Computed values

We ran r²SCAN with spin–orbit coupling on p-type conduction in Aurivillius-phase Bi₂W₂O₉ in Pbcn and found that its Seebeck coefficient at 300 K and a carrier concentration of 1e+18 cm⁻³ is 673 μV/K, its Seebeck coefficient at 300 K and a carrier concentration of 1e+19 cm⁻³ is 476 μV/K, its Seebeck coefficient at 300 K and a carrier concentration of 1e+20 cm⁻³ is 283 μV/K and its Seebeck coefficient at 300 K and a carrier concentration of 1e+21 cm⁻³ is 130 μV/K.

When p-type conduction in LaNbO₃(TeO₃) in P1̄ is calculated with r²SCAN with spin–orbit coupling (remark: The holes are so heavy that they may hop rather than move in bands, which the calculation assumes), the Seebeck coefficient at 300 K and a carrier concentration of 1e+21 cm⁻³ is 92 μV/K.

We ran r²SCAN with spin–orbit coupling on holes in Bi4SiSe7 in P-3m1 (remark: The undoped crystal's own electrons and holes change the coefficient by 10 μV/K or more up to 10¹⁹ per cm³ at 300 K, up to 10²⁰ at 600 K and up to 10²¹ at 900 K, and the second set's often at heavier doping and lower temperature too. Those values, of which some even have their sign reversed, hang on the gap, and on giving electrons and holes the same relaxation time. r2SCAN usually makes a gap too narrow. HSE06 gives these bands a gap of 0.22 eV) and found that its Seebeck coefficient at 300 K and a carrier concentration of 1e+18 cm⁻³ is -8 μV/K and its Seebeck coefficient at 300 K and a carrier concentration of 1e+21 cm⁻³ is 89 μV/K.

When p-type conduction in CaGaSn in P6₃/mmc is calculated with r²SCAN with spin–orbit coupling (remark: The undoped crystal's own electrons and holes change the coefficient by 10 μV/K or more up to 10²⁰ per cm³ at 300 K, up to 10²⁰ at 600 K and up to 10²¹ at 900 K, and the second set's often at heavier doping and lower temperature too. Those values, of which some even have their sign reversed, hang on the overlap, and on giving electrons and holes the same relaxation time. r2SCAN can close a real gap. HSE06 gives these bands no gap), the Seebeck coefficient at 300 K and a carrier concentration of 1e+20 cm⁻³ is -9 μV/K.

We ran HSE06 with spin–orbit coupling on p-type conduction in Cd₂OS in I4̄2d and found that its Seebeck coefficient at 300 K and a carrier concentration of 1e+18 cm⁻³ is 524 μV/K, its Seebeck coefficient at 300 K and a carrier concentration of 1e+19 cm⁻³ is 331 μV/K, its Seebeck coefficient at 300 K and a carrier concentration of 1e+20 cm⁻³ is 167 μV/K and its Seebeck coefficient at 300 K and a carrier concentration of 1e+21 cm⁻³ is 77 μV/K.

When p-type conduction in alpha-CsHF₂ in I4/mcm is calculated with HSE06 with spin–orbit coupling, the Seebeck coefficient at 300 K and a carrier concentration of 1e+18 cm⁻³ is 671 μV/K, the Seebeck coefficient at 300 K and a carrier concentration of 1e+19 cm⁻³ is 474 μV/K, the Seebeck coefficient at 300 K and a carrier concentration of 1e+20 cm⁻³ is 284 μV/K and the Seebeck coefficient at 300 K and a carrier concentration of 1e+21 cm⁻³ is 140 μV/K.

We ran HSE06 with spin–orbit coupling on negative charge carriers (e⁻) in In₂Se₅ in Cc and found that its Seebeck coefficient at 300 K and a carrier concentration of 1e+21 cm⁻³ is -37 μV/K.

We ran r²SCAN with spin–orbit coupling on p-type conduction in ZnS in P3m1 and found that its Seebeck coefficient at 300 K and a carrier concentration of 1e+18 cm⁻³ is 563 μV/K, its Seebeck coefficient at 300 K and a carrier concentration of 1e+19 cm⁻³ is 368 μV/K, its Seebeck coefficient at 300 K and a carrier concentration of 1e+20 cm⁻³ is 191 μV/K and its Seebeck coefficient at 300 K and a carrier concentration of 1e+21 cm⁻³ is 63 μV/K.